Simulation summary

Task: estimate the r2SCAN+rVV10 result for WOI2 [C2/m, #12].
Answer: E_form -0.80 eV per atom

Q: What does DFT (r2SCAN) give for Ca2HfOS3 [Pnnm, #58] (nonmagnetic calculation)?
A: The E_form is -2.40 eV per atom.